Simulation summary

## ordered Mg0.5Hg0.5Te [R3m]
Boltzmann equation in the hybrid HSE06 results
wave-like tunneling fraction of κ_L at 300 K from the Boltzmann transport equation with HSE06: 3.00 %
κ_L,max/κ_L,min at 300 K (HSE06, BTE): 1.39
lowest principal lattice thermal conductivity (LTC) at 300 K from an HSE06 phonon BTE calculation: 2.01 W m-1 K-1
mean ratio of phonon linewidth to phonon frequency at 300 K from the Boltzmann equation with HSE06 force constants: 4.00 %
average lattice thermal conductivity at 300 K (HSE06): 2.5 W m-1 K-1

## defect chalcopyrite CdGa2Se4
r2SCAN+rVV10 results
κ_lat along the a axis at 300 K from the phonon Boltzmann equation in r2SCAN: 4.49 W m-1 K-1
κ_lat,b (300 K, BTE, r2SCAN): 4.49 W m-1 K-1
κ_L,c(300 K) from DFT (r2SCAN) + phonon BTE: 5.33 W m-1 K-1
r2SCAN BTE mean free path Λ_50 at 50% thermal conductivity accumulation at 300 K: 86.5 nm
Tr(κ_L)/3 of the isotopically pure material at 300 K (BTE, r2SCAN functional): 4.87 W m-1 K-1
four-phonon (4ph) share of scattering among the phonons responsible for heat transport at 300 K from the Peierls–Boltzmann equation in r2SCAN: 9.9 %